DFT results

compound & symmetry & method & remark & result \\
\hline
Pt$_2$Tl$_2$O$_7$ & Fd$\bar{3}$m, No. 227 & r²SCAN+SOC & The undoped crystal's own electrons and holes change the coefficient by 10 μV/K or more up to 10¹⁹ per cm³ at 900 K, and the second set's often at heavier doping and lower temperature too. Those values hang on the gap, and on giving electrons and holes the same relaxation time. r2SCAN usually makes a gap too narrow. HSE06 gives these bands a gap of 1.70 eV & intrinsic carrier concentration n$_i$ at T = 600 K 1.6e+16 per cm³; intrinsic carrier concentration n$_i$ at T = 900 K 5.3e+17 per cm³ \\
La$_4$N$_2$Se$_2$S & C2/m, No. 12 & r²SCAN+SOC & The undoped crystal's own electrons and holes change the coefficient by 10 μV/K or more up to 10¹⁸ per cm³ at 900 K, and the second set's often at heavier doping and lower temperature too. Those values hang on the gap, and on giving electrons and holes the same relaxation time. r2SCAN usually makes a gap too narrow. HSE06 gives these bands a gap of 1.62 eV & intrinsic carrier concentration n$_i$ at T = 600 K 1.4e+15 per cm³; intrinsic carrier concentration n$_i$ at T = 900 K 1.3e+17 per cm³ \\
InMgYS$_4$ & Imma, No. 74 & HSE06+SOC & - & intrinsic carrier concentration n$_i$ at T = 900 K 1.3e+15 per cm³ \\
IrGa3 & P42/mnm & r²SCAN+SOC & The undoped crystal's own electrons and holes change the coefficient by 10 μV/K or more up to 10²⁰ per cm³ at 300 K, up to 10²⁰ at 600 K and up to 10²¹ at 900 K, and the second set's often at heavier doping and lower temperature too. Those values, of which some even have their sign reversed, hang on the gap, and on giving electrons and holes the same relaxation time. HSE06 gives these bands no gap & intrinsic carrier concentration n$_i$ at T = 300 K 1.3e+19 per cm³; intrinsic carrier concentration n$_i$ at T = 600 K 5.4e+19 per cm³; intrinsic carrier concentration n$_i$ at T = 900 K 1.3e+20 per cm³ \\
AgGa5Se4S4 & P-42m & HSE06+SOC & - & intrinsic carrier concentration n$_i$ at T = 900 K 6.1e+15 per cm³ \\
L10 ZnNi & - & r²SCAN+SOC & The undoped crystal's own electrons and holes change the coefficient by 10 μV/K or more up to 10²¹ per cm³ at 300 K, up to 10²¹ at 600 K and up to 10²¹ at 900 K, and the second set's often at heavier doping and lower temperature too. Those values, of which some even have their sign reversed, hang on the overlap, and on giving electrons and holes the same relaxation time & intrinsic carrier concentration n$_i$ at T = 300 K 1.2e+22 per cm³; intrinsic carrier concentration n$_i$ at T = 600 K 1.2e+22 per cm³; intrinsic carrier concentration n$_i$ at T = 900 K 1.2e+22 per cm³ \\
SnSe$_3$ & P2$_1$/m, No. 11 & r²SCAN+SOC & The undoped crystal's own electrons and holes change the coefficient by 10 μV/K or more up to 10²⁰ per cm³ at 300 K, up to 10²⁰ at 600 K and up to 10²¹ at 900 K, and the second set's often at heavier doping and lower temperature too. Those values hang on the overlap, and on giving electrons and holes the same relaxation time. r2SCAN can close a real gap. HSE06 gives these bands no gap & intrinsic carrier concentration n$_i$ at T = 300 K 2.4e+20 per cm³; intrinsic carrier concentration n$_i$ at T = 600 K 3e+20 per cm³; intrinsic carrier concentration n$_i$ at T = 900 K 4.1e+20 per cm³ \\
HgCsBr$_3$ & P3$_1$21, No. 152 & r²SCAN+SOC & - & intrinsic carrier concentration n$_i$ at T = 900 K 1.1e+16 per cm³ \\
ThFe4P12 & Im-3 & HSE06+SOC & - & intrinsic carrier concentration n$_i$ at T = 600 K 4.2e+15 per cm³; intrinsic carrier concentration n$_i$ at T = 900 K 2.2e+17 per cm³ \\
NbLi$_2$O$_3$ & C2/m, No. 12 & r²SCAN+SOC & The undoped crystal's own electrons and holes change the coefficient by 10 μV/K or more up to 10¹⁸ per cm³ at 600 K and up to 10¹⁹ at 900 K, and the second set's often at heavier doping and lower temperature too. Those values hang on the gap, and on giving electrons and holes the same relaxation time. r2SCAN usually makes a gap too narrow. HSE06 gives these bands a gap of 1.64 eV & intrinsic carrier concentration n$_i$ at T = 600 K 2.5e+17 per cm³; intrinsic carrier concentration n$_i$ at T = 900 K 6.1e+18 per cm³ \\
BaMg3Sn2 & C2/m & HSE06+SOC & - & intrinsic carrier concentration n$_i$ at T = 300 K 3.2e+20 per cm³; intrinsic carrier concentration n$_i$ at T = 600 K 3.8e+20 per cm³; intrinsic carrier concentration n$_i$ at T = 900 K 4.8e+20 per cm³ \\
half-Heusler BiNiY & F$\bar{4}$3m, No. 216 & r²SCAN+SOC & The undoped crystal's own electrons and holes change the coefficient by 10 μV/K or more up to 10¹⁸ per cm³ at 300 K, up to 10¹⁹ at 600 K and up to 10²⁰ at 900 K, and the second set's often at heavier doping and lower temperature too. Those values, of which some even have their sign reversed, hang on the gap, and on giving electrons and holes the same relaxation time. HSE06 gives these bands a gap of 0.17 eV & intrinsic carrier concentration n$_i$ at T = 300 K 5.8e+17 per cm³; intrinsic carrier concentration n$_i$ at T = 600 K 1.2e+19 per cm³; intrinsic carrier concentration n$_i$ at T = 900 K 4.3e+19 per cm³ \\